Q: What does RPBE//r2SCAN+rVV10 give for the reaction Si2H6(g) → Si2H5* + H* (dissociative adsorption) at the two atoms of the upper terrace's last dimer (bare Si and bare Si) on otherwise H-covered Si(001)-2×1 with rebonded SB steps (4.73 nm² cell) (remark: not checked against measurements; a bare dimer is flat rather than buckled in some state)?
A: The binding energy before reaction (negative if bound) is 0.31 eV and the E_rxn (product vs. separated reactants) is -1.67 eV.